Computed values

When TiW7O16 in P1 is calculated with r2SCAN, the crystallographic density D_x is 10.92 g/cm3, the average nearest-neighbor distance ⟨d_NN⟩ is 2.015 angstrom, the lattice constant a is 6.406 angstrom, the unit-cell edge length b is 6.675 angstrom, the c-axis length is 6.689 angstrom and the average nearest-neighbor distance around Ti (CN = 7) is 2.070 angstrom.
When K2HSBr (010) in P21/m (14.4 Å slab) is calculated with HSE12s, the conduction band minimum below the vacuum level is 1.51 eV.
We ran r²SCAN+rVV10 on BaSrLaO3 in C2/c (remark: doubtful: it includes the strain energy of another functional's geometry) and found that its mixing energy relative to Ba2LaO3 and Sr2LaO3 in the Immm structure is 7.333 meV per atom.
When AgIn12Bi6 in R-3 is calculated with PBEsol (remark: without LO-TO splitting), the maximum zone-center phonon frequency (no LO-TO splitting) is 111 cm^-1.
When GaAl4PAs4 in Cm is calculated with HSE06, the calculated electronic band gap is 2.06 eV.
When Ta4Mo2C5 in C2 is calculated with HSE06 (remark: doubtful: it includes the strain energy of another functional's geometry), the ΔH_f is -0.52 eV/atom.
We ran r2SCAN on Ge_Ga (site 3 of 5) in Rh3Ga5 in P-1 (on 1 of 20 sublattice sites) and found that its substitutional energy is 0.50 eV.
When CsTeSe3 (001) in P21/c (19.6 Å slab) is calculated with HSE06, the calculated minimum direct energy gap is 1.547 eV.
When AgHS in Aem2 is calculated with TASK, the calculated maximum gap around the Fermi energy is 3.101 eV and the calculated HOMO-LUMO energy gap ΔE_HL is 3.101 eV.
We ran r2SCAN on K_Ba in BaMgAu2Al2 in P-3m1 (on 1 of 9 sublattice sites) and found that its lattice constant a is 4.498 angstrom, its c-axis length is 7.938 angstrom, its ⟨d_NN⟩ (dopant site, 14-fold coordination) is 3.734 angstrom and its volumetric strain based on volume per atom is 0.006 %.
When Si_Ge (q = 0) in LaIrGe2Si in I4mm (25-site supercell) is calculated with r2SCAN, the average DOS within approximately ±0.4 eV of the Fermi level is 0.303 states/eV per atom.
We ran PBEsol on CsY2TlSe4 (11-20) in P-6m2 (10.3 Å slab) and found that its valence band maximum below the vacuum level is 4.11 eV.